Computed values

| crystal | space group | theory | Debye temperature from elastic wave velocities [K] |
|---|---|---|---|
| CaYCuAl | F-43m | GGA-PBEsol | 306.5 |
| monoclinic Hg$_{3}$STe$_{2}$ | Cc | GGA-PBEsol | 143.3 |
| tetragonal Li$_{2}$InAsS$_{4}$ | I$\bar{4}$2m | GGA-PBEsol | 264.6 |
| orthorhombic La$_{3}$Y$_{3}$In$_{3}$Mg$_{2}$Al | Imm2 | GGA-PBEsol | 250.7 |
| tetragonal PdAuZn | I4mm | GGA-PBEsol | 212.8 |
| In4P2NSb | P3m1 | GGA-PBEsol | 231.4 |
| orthorhombic Sr$_{2}$IrO$_{3}$ | Immm | GGA-PBEsol | 399.0 |
| orthorhombic Ti$_{2}$VC$_{3}$ | Immm | HISS | 1033 |